{"compound": "hydroxylated (101) surface of α-cristobalite SiO₂, 4.9 OH nm⁻², all single silanols", "system": "reaction OH* + aniline → NHPh* + H2O (surface group's replacement), 1.63 nm² slab cell", "method": "ωB97M-V//r2SCAN+rVV10 with a CCSD(T) cluster correction", "remark": "not checked against measurements", "ΔE‡ (largest minimum-to-saddle-point energy rise) [eV]": 1.90, "reverse barrier (largest rise from a minimum to a saddle) [eV]": 1.16}